Computed values

* cubic HfZr3C4 (Pm-3m, no. 221), dilute limit of Ba doping: DFT-r2SCAN Ba solution enthalpy 6.85 eV, solution enthalpy ΔH_sol of Ba at the solid solubility limit 7.07 eV, ΔV per Ba atom 16.3 Å^3
* hR24-WB3, dilute limit of Ba doping: DFT-r2SCAN Ba solution enthalpy 9.59 eV, solution enthalpy ΔH_sol of Ba at the solid solubility limit 12.22 eV, ΔV per Ba atom 18.4 Å^3, E_bind(Ba–vac) 2.25 eV